First-principles data

V$_{2}$MoCr [P4/mmm, No. 123], (110)-oriented surface, 4.2 Å slab
functional: r2SCAN+rVV10
surface energy: 3.3 J/m2

Ba<sub>2</sub>CaCu<sub>2</sub>O<sub>6</sub>Zn [P4/mmm], (1 0 1) surface, 3.7 Å film
functional: PBEsol
density of states within about 0.2 eV of the Fermi level: 0.504 states/eV per atom

AsBeHSr [P3m1]
functional: r²SCAN
mean electron mass: 0.56 m_e

CaCo<sub>2</sub>Si<sub>2</sub>, (100)-oriented slab, about 10 Å thick, with Pd for the outermost Co
functional: r²SCAN
work function: 4.0 eV